Calculated properties

According to WC, TiNbMoCu in F-43m (+1% biaxial strain in the (001) plane) has a density of states within about 0.2 eV of the Fermi level of 1.005 states/eV per atom and a mean Fermi velocity of 3.311 10⁵ m/s.
According to MACE-MPA-0 (machine-learned potential), KInO2 in P6_3/mmc (+2% biaxial strain in the (11-20) plane) (remark: without LO-TO splitting) has a highest zone-center phonon of 475 cm⁻¹.
At the PET-OMat-S (machine-learned potential) level, NbNi4Ga in P-1 shows a volume of 12.5 Å³ per atom.
According to HSE, HfTiC in Fmmm has a density of states within about 0.2 eV of the Fermi level of 0.311 states/eV per atom.
According to GGA-PBEsol, Rh3Cu6InSn2 in C2/m (+1.5% shear strain between [010] and [100]) has a lowest optical phonon at the zone centre (negative if imaginary) of 75.52 cm⁻¹.
According to r2SCANh, Li2BaCaSb2 in P-3m1 has a calculated band gap of 0.99 eV.
At the GGA-PBEsol level, RhPdAs in F-43m shows a formation energy of -0.38 eV per atom.
At the GGA-PBEsol level, ZnAlBTe4 in I-4 shows a volume of 27.5 Å³ per atom.